Crystal, System, Theory, Remark, Result
clean Cu(111) surface, "intact adsorbed H2S, coverage 1.14 per nm²", r²SCAN on r²SCAN+rVV10 geometries, -, Φ_(surface+adsorbate) 4.16 eV
amorphous Ga-Zn oxide (Ga:Zn = 1:5), "O atom (bonded to 3 Zn; 3.59 Å from the defect) at interstitial H (charge -1; as a hydroxyl; nearest metals Zn at 2.4 Å, Zn at 2.4 Å, Zn at 2.6 Å, Zn at 2.6 Å and Zn at 3.3 Å)", DFT (r2SCAN), "such values missed their lab check; a learned potential made the glass; it may ionize in a larger cell; metals trap two of the electrons, and in HSE06 such forms are almost never as stable as charge +1; includes a lasting rearrangement of the glass", electric quadrupole coupling constant C_Q of the O-17 nucleus 3.07 MHz; quadrupolar asymmetry parameter ηQ 0.76
gas-phase conversion of TiF4 to Ti(SiCl3)F3 via silylation by Si2Cl6 with release of SiCl3F, -, ωB97X-D3(BJ), -, reacting Ti-F bond length in reactant 1 1.74 Å; BO_Mayer(Ti–F) of the reacting bond in reactant 1 0.98; Ti Hirshfeld charge (first reactant) 0.84 e; bond length r(Si–Si) for the reacting bond of reactant 2 2.31 Å; order of the reacting silicon-silicon bond in the second reactant from Mayer analysis 0.90; q_Hirshfeld(Si) at the reaction site in reactant 2 0.24 e
first transition state in the aqueous cleavage of the Si-Si bond of Si(OH)3-SiH3 (a cluster model of silicon) by HF with acetic acid, "3 further explicit waters, etchant at 1 mol/L, its parts already together, associative path; at this point: Si-F forms", ωB97M-V/SMD//B3LYP-D4, -, Si-Si Wiberg bond order (bond to the leaving group) 0.91; IAO partial charge of the central Si 1.51 e; charge of the departing Si atom in the intrinsic atomic orbital basis 0.33 e; Wiberg bond order of the Si–F bond being formed 0.16
amorphous-phase InGaZnO4, "Zn atom (bonded to 4 O; 3.23 Å from the defect) at interstitial H (charge -1; as H on metal; nearest metals In at 1.9 Å, In at 1.9 Å, Ga at 2.8 Å, Ga at 2.8 Å and Zn at 3.2 Å)", HSE06 on r²SCAN geometries, such values missed their lab check; a learned potential made the glass; usually not the lowest form at this charge; includes a lasting rearrangement of the glass, nuclear quadrupole coupling constant C_Q of ⁶⁷Zn 33.6 MHz
oxidative attack of HOCl on the Si–Si bond of Si(SiH3)F2–SiH3 (a cluster representing silicon) in water, "3 further explicit waters, etchant at 1 mol/L, multistep oxidation", LC-ωPBE-D3(BJ)/SMD//B3LYP-D4, this method missed its lab check, "free energy of activation ΔG_act (25 °C, max. rise from reactants or any prior minimum) 80.7 kJ mol⁻¹; log10 of the per-bond transition state theory rate in s⁻¹ at 25 °C in 1 M etchant -1.3"
"substrate-free brookite-type TiO2 film ((100) orientation, 6 cation layers)", "indexed on a 9.2 × 5.4 × 5.1 Å cell, with 1 × (O replaced by 2 Cl) on each face per 28 Å² cell", LDA on r²SCAN+rVV10 geometries, not checked against measurements; these methods wrongly put other TiO2 phases below rutile, energy relative to the bulk rutile (P42/mnm) phase and free HCl and H2O at 0 K 157.5 meV per cation; total energy of the uncleaved crystal relative to that of bulk rutile (space group P42/mnm) -31.7 meV per cation
"substrate-free ZrO2 film 12 cation layers thick, cut parallel to the (101) plane of the monoclinic P21/c crystal", bare, r²SCAN+rVV10, not checked against measurements, ⟨d_bond⟩ in cation layer 1 from the surface (both faces averaged) 2.036 Å; ⟨d_bond⟩ in cation layer 2 from the surface (both faces averaged) 2.125 Å; ⟨d_bond⟩ in cation layer 3 from the surface (both faces averaged) 2.141 Å; ⟨d_bond⟩ in cation layer 4 from the surface (both faces averaged) 2.141 Å; ⟨d_bond⟩ in cation layer 5 from the surface (both faces averaged) 2.141 Å; ⟨d_bond⟩ in cation layer 6 from the surface (both faces averaged) 2.141 Å